SnV (P6/mmm), (10-10) facet, 12.5 Å thick layer by DFT-PBEsol -> work function 4.24 eV
PdLaSb2, (100) slab, approx. thickness 9 Å, Sn instead of the outermost Sb by hybrid DFT (HSE06) -> work function 3.59 eV